In3Al2P4As (Imm2, #44), (010)-oriented surface, thickness t = 4.1 Å by DFT (r2SCAN) → ionization energy 5.4 eV